Calculated properties

## La6InGa in P4/mmm
r2SCAN results
resistivity times mean free path along worst axis: 14.9 ×10⁻¹⁶ Ω m²
spin polarisation of current: 0.0 %

## W2MoS6 in P-6m2
r2SCAN+SOC results
valence spin splitting: 0.00 meV
conduction spin splitting: 3 meV

## ScRuH in Pmma
r2SCAN results
absorption of a small sphere in water (400 to 700 nm): 12 μm²/μm³
absorption of a small sphere in water (700 to 1350 nm): 3.6 μm²/μm³

## Cu2NiSn in P4/mmm
r2SCAN results
field gradient Vzz (Cu): -3.67 ×10²¹ V/m²
field gradient's asymmetry (Cu): 0.37
quadrupole coupling size (Cu): 19.5 MHz
highest NQR line (Cu): 9.98 MHz
field gradient Vzz (Ni): -4.67 ×10²¹ V/m²
field gradient's asymmetry (Ni): 0.00

## BaCaMgAs2 in Cmc2_1
r2SCAN+rVV10 results
field gradient Vzz (Ba): 5.80 ×10²¹ V/m²
field gradient's asymmetry (Ba): 0.99
quadrupole coupling size (Ba): 33.1 MHz
highest NQR line (Ba): 19.1 MHz
field gradient Vzz (Ca): 1.70 ×10²¹ V/m²
field gradient's asymmetry (Ca): 0.30

## NbWMo2B4 in Amm2
r2SCAN results
electrons per atom (filled shells, Nb 4d): 4.1
band centre from the Fermi level (filled shells, Nb 4d): -3.77 eV
electrons per atom (filled shells, W 5d): 4.8
band centre from the Fermi level (filled shells, W 5d): -3.99 eV
electrons per atom (filled shells, Mo 4d): 5.1
band centre from the Fermi level (filled shells, Mo 4d): -3.73 eV

## Mg5Ag in Cm
r2SCAN results
nearest neighbours (Mg–Ag): 2.91 Å
nearest neighbours (Mg–Mg): 2.98 Å

## LiTaO3 in Pnma
r2SCAN shifted to the HSE06 gap results
refractive index at 589 nm (along a): 2.20
refractive index at 589 nm (along b): 2.18
refractive index at 589 nm (along c): 2.17
measured: LiTaO3 (R3c): refractive index 2.1174 (single crystal, at 1600 nm, in the basal plane, 298 K), refractive index 2.18 (at 630 nm, along c, 298 K)